DFT results

| compound | symmetry | system | method | phonon thermal conductivity κph in the direction where it is highest, from the Boltzmann equation with r2SCAN at 300 K [W m⁻¹ K⁻¹] | direction-averaged phonon thermal conductivity of the isotopically pure crystal at 300 K from the Boltzmann transport equation with r2SCAN [W m⁻¹ K⁻¹] | four-phonon contribution to the total scattering rate of heat-carrying phonons at 300 K (BTE, r2SCAN) [%] | MFP below which phonons contribute 50% of κ_lat at 300 K (r²SCAN, BTE) [nm] | κ_lat along the a axis at 300 K from the phonon Boltzmann equation in r2SCAN [W m⁻¹ K⁻¹] | lattice thermal cond. κ_latt ∥ b (T = 300 K, r2SCAN, Boltzmann eq.) [W m⁻¹ K⁻¹] |
|---|---|---|---|---|---|---|---|---|---|
| YMoB4 | Pbam | temperature: 300 | r²SCAN | 48.65 | 47.05 | 1.7 | 209.5 | 42.67 | 39.13 |